SrCuInSe3 in P2_1/m, monoclinic; PET-MAD-S 1.6+D3(BJ) (machine-learned potential); lowest optical phonon frequency at Γ (imaginary shown as negative) 44.56 cm⁻¹
TiNb2B2 in P4/mbm, tetragonal; PBEsol; lowest optical phonon frequency at Γ (imaginary shown as negative) 174.0 cm⁻¹
La2ScTe2S2 in I4/mmm, tetragonal; MACE-MPA-0 (machine-learned potential); lowest optical phonon frequency at Γ (imaginary shown as negative) 33.91 cm⁻¹
Sr3Zn2Sn2 in Immm, orthorhombic; PET-OMat-S (machine-learned potential); lowest optical phonon frequency at Γ (imaginary shown as negative) 41.40 cm⁻¹
MnFe2Co8Ni in Cmm2; MACE-MPA-0 (machine-learned potential); lowest optical phonon frequency at Γ (imaginary shown as negative) 135.9 cm⁻¹
ordered Cd0.75Hg0.25S0.75Se0.25 in Cm, monoclinic; MACE-MPA-0 (machine-learned potential); lowest optical phonon frequency at Γ (imaginary shown as negative) 27.20 cm⁻¹
CuAlF6 in R-3, rhombohedral; PBEsol; lowest optical phonon frequency at Γ (imaginary shown as negative) 157.0 cm⁻¹
NaLiZnO2 in C2/m; PBEsol; lowest optical phonon frequency at Γ (imaginary shown as negative) 76.06 cm⁻¹
HfWTi2O8 in Cmmm, orthorhombic; PBEsol; lowest optical phonon frequency at Γ (imaginary shown as negative) 92.47 cm⁻¹
Zr2Co2Au in P4/mbm, tetragonal; EAM (force field) (remark: doubtful: it relaxed to a cell whose proportions differ from the given one's by over 8%); lowest optical phonon frequency at Γ (imaginary shown as negative) 57.20 cm⁻¹
In2CuAu3Sn3 in P3m1, trigonal; PET-MAD-S 1.6 (machine-learned potential); lowest optical phonon frequency at Γ (imaginary shown as negative) 13.35 cm⁻¹
La2AsSe in P4/mmm; PBEsol; lowest optical phonon frequency at Γ (imaginary shown as negative) 75.54 cm⁻¹
InGaAlP3 in Cc, monoclinic; PET-OMat-S+D3(BJ) (machine-learned potential); lowest optical phonon frequency at Γ (imaginary shown as negative) 58.70 cm⁻¹
LaAgAl4Ge2 in R-3m; PBEsol; lowest optical phonon frequency at Γ (imaginary shown as negative) 47.44 cm⁻¹
Sc3CoIn in P6_3/mmc, hexagonal; PBEsol; lowest optical phonon frequency at Γ (imaginary shown as negative) 37.19 cm⁻¹
HfZrAg in P4/mmm, tetragonal; PBEsol; lowest optical phonon frequency at Γ (imaginary shown as negative) 65.22 cm⁻¹